Computed values

Calculations on a surface Al atom (bonded to 6 Ru and 3 Al, and to O of the adsorbate; level with the adsorbate-free surface's top heavy atom) beside intact adsorbed OH on bare RuAl(110) (coverage 1.00 per nm²) with r2SCAN+rVV10 yield a minimum Al–Ru bond length of 2.49 Å, a maximum Al–Ru bond length of 2.79 Å, a smallest bonded Al–Al distance of 2.84 Å, a maximum Al–Al bond length of 2.98 Å and an interatomic distance of the Al-O bond (substrate to adsorbate) of 1.83 Å.